HSE06 on r²SCAN+rVV10 geometries gives Mg in place of Ga at the 180° domain wall on (11-20) in wurtzite GaN (the armchair inversion boundary, charge -1, one defect per 114 Å² of wall, wall moving held flat) (remark: not checked against measurements; uncorrected for its images' field, which can attract the wall) a ΔE‡ of the domain-wall step through the defect, easier direction of 2.193 eV, a barrier to the wall stepping through the defect in the less favorable direction of 2.193 eV, a maximum cumulative energy rise as the domain wall passes the defect, easier direction of 2.304 eV and an overall energy barrier for the domain wall to pass the defect, harder direction of 2.305 eV. HSE06 on r²SCAN+rVV10 geometries gives Ce in place of Zn at the 180° domain wall on (21-30) in wurtzite ZnO (an IDB* with a kink every 2½ cells, whose step moves those kinks, charge +2, one defect per 89 Å² of wall) (remark: not checked against measurements; uncorrected for its images' field, which can attract the wall) a ΔE‡ of the domain-wall step through the defect, easier direction of 0.056 eV, a barrier to the wall stepping through the defect in the less favorable direction of 0.060 eV, a maximum cumulative energy rise as the domain wall passes the defect, easier direction of 0.726 eV and an overall energy barrier for the domain wall to pass the defect, harder direction of 0.755 eV.